1. rock-salt potassium bromide: LAK bulk elastic modulus 20 GPa [measured: bulk modulus = 14.8 GPa (rocksalt, 293 K)]
2. cotunnite-type lead bromide (Pnma, orthorhombic): PET-MAD (a learned potential that was trained on r2SCAN), at its own relaxed structure and not DFT's formation energy per atom -1.06 eV/atom [measured: formation enthalpy = -66.2 kcal/mol (PbCl2 type, 298 K)]
3. cubic Al20 La1 Ti2 (Fd-3m, cubic): BLYP formation energy per atom -0.27 eV/atom
4. B20 chromium monosilicide: r2SCANh formation energy per atom -0.06 eV/atom [measured: formation enthalpy = -53.3 kJ/mol, or -0.276 eV/atom (298 K, Knudsen effusion mass spectrometry)]